DFT results

Formula & Case & Functional & Remark & out-of-plane polar offset Δz(cation–anion) at cation plane 2 [Å] & out-of-plane polar offset Δz(cation–anion) at cation plane 3 [Å] & out-of-plane polar offset Δz(cation–anion) at cation plane 4 [Å] & out-of-plane polar offset Δz(cation–anion) at cation plane 5 [Å] & out-of-plane polar offset Δz(cation–anion) at cation plane 6 [Å] & out-of-plane polar offset Δz(cation–anion) at cation plane 7 [Å] \\
\hline
a shorted capacitor of polar (Pca21) ZrO2 (001) between N-ended MoN(0001) electrodes & 8 cation planes thick, NiAs-type MoN strained to fit the film, abrupt single-domain model, polarization counted from cubic fluorite, planes counted from the interface that the polarization points away from & r2SCAN+rVV10 & not checked against measurements; the electrode is strained by up to 7.6%; an electrode reconstructed & 0.38 & 0.39 & 0.39 & 0.39 & 0.40 & 0.40 \\